DFT results

crystal  symmetry  system  theory  remark  result
Cu2 Ge1 S2 Te1  Imm2  -  r2SCAN  -  V/N 20.9 A^3/atom
TaNi9Sb2  P4/mmm  -  the RPA on the volume (on r²SCAN's orbitals)  -  volume in the random-phase approximation 12.67 A^3/atom
Nb1 O4 Sr2  I4/mmm  (110)-oriented surface  r2SCAN  -  γ_surf 0.98 J/m2
Ba5Sb3H  I4/mcm  -  r2SCAN  -  shear modulus 17 GPa; Young's modulus 41 GPa
Mg8 Pd2 Pt1  Immm  -  r2SCAN  -  magnetic moment 0.00 Bohr magnetons per atom
rock-salt YN  -  -  r2SCAN  -  magnetic moment 0.00 Bohr magnetons per atom
Al1 O9 Ta3  P-6c2  -  r2SCAN  -  V/N 19.4 A^3/atom
Bi1 Se2  C2/m  -  r²SCAN+rVV10  -  magnetic moment 0.00 Bohr magnetons per atom
O20 Sb12 Zr1  I23  (110)-oriented surface  r2SCAN  perhaps lowered by a distortion  γ_surf 0.26 J/m2
Ca1 Cd1 F8 Na1 Y1  I-4m2  -  AFQMC on cohesion (with the RPA's size correction)  -  auxiliary-field QMC cohesive energy E_coh 4.93 eV/atom; fraction of the cohesive energy due to electron correlation 24 %
Fe2 W1  I4/mmm  -  r2SCAN  -  formation energy from the elements 0.12 eV/atom
B1 Hf4 N3  Pm-3m  -  a learned potential, at 300 K with vibrations, on a structure that the potential relaxed and DFT didn't  -  mean atomic volume at T = 300 K from a machine-learned force field with lattice vibrations 12.18 A^3/atom
C1 Ce1 Cr2 Si2  P4/mmm  -  r2SCAN  -  magnetic moment 0.61 Bohr magnetons per atom
Br1 K2 Na1 O1  P4/mmm  (310)-oriented surface  r2SCAN  -  γ_surf 0.34 J/m2
Al1 Cd2 Cu1 Se4  I-42m  -  r2SCAN  -  V/N 25.0 A^3/atom
Ca1 O5 Si1 V1  C2/c  -  r²SCAN+U  -  density ρ 3.68 g/cc; decomposition energy ΔEd (compound minus competing phases) -4 meV/atom
Sr2(O2)F2  C2/m  -  r2SCAN  -  shear modulus 34 GPa; Young's modulus 89 GPa
Ni3 Zr2  Fdd2  -  r2SCAN  -  formation energy from the elements -0.40 eV/atom
Ba4 Si3 Zn1  Amm2  temperature: 1100, phases: both  r2SCAN  -  mean atomic volume of the crystalline phase from first-principles MD at 1100 K 34.97 A^3/atom
wurtzite CdS  P63mc  (11-20)-oriented surface  r2SCAN  -  γ_surf 0.43 J/m2
Bi1 Fe1 O4  I41md  -  r²SCAN+U  -  highest magnetic moment on any atom 3.99 μ_B; magnetization 0.00 T; energy gain of the FM state over the most stable alternative spin configuration -104 meV per magnetic atom
Ge1 La1 Pt1  I41md  -  r2SCAN  -  density ρ 9.76 g/cc; decomposition energy ΔEd (compound minus competing phases) -69 meV/atom; cohesive energy (E_coh) 5.70 eV/atom; electronic DOS g(EF) 0.57 per eV per atom
HfMoP  P-62m  (11-20) surface  r²SCAN+rVV10  -  γ_surf 2.93 J/m2
Au1 K2 P1  Cmcm  -  HSE06  -  computed direct gap Eg^dir 1.49 eV